GAM run on La4BiS7 [No. 115] finished: theoretical electronic band gap = 0.00 eV
HSE06 hybrid DFT run on Cs3Na3Sb2 [No. 156], lattice parameters set to Cs3Na3Bi2 values finished: theoretical electronic band gap = 0.53 eV
N12-SX run on LaPtAu2 [No. 15], under 4.5 GPa finished: theoretical electronic band gap = 0.00 eV
WC run on Ba2Au4Zn3Ga [No. 115] finished: theoretical electronic band gap = 0.00 eV
HSE06+D3(BJ) run on C26H12Se8 [No. 2], lattice parameters set to C26H12S8 values finished: theoretical electronic band gap = 1.69 eV
HSE06+D3(BJ) run on Bi4STe5 [Cm] finished: theoretical electronic band gap = 0.89 eV
HSE06+D3 run on hexachlorobenzene (C6Cl6), (100)-plane biaxial strain: +1%, cell clamped out of plane finished: theoretical electronic band gap = 4.66 eV
HSE06 hybrid DFT run on Mg2Y3Sn [P-3m1] finished: theoretical electronic band gap = 0.00 eV
HISS run on Ca3Ni7SiGe [No. 166], R-3m-ordered, unlike-pair fraction 100% finished: theoretical electronic band gap = 0.00 eV
r²SCAN-L run on Si2GeSn [P2/m] finished: theoretical electronic band gap = 0.00 eV
HSE12s run on Be2Hf [No. 191], [11-20] axis strained uniaxially by +2.25% finished: theoretical electronic band gap = 0.00 eV
DFT-LDA run on LuBr3 [No. 176] finished: theoretical electronic band gap = 3.09 eV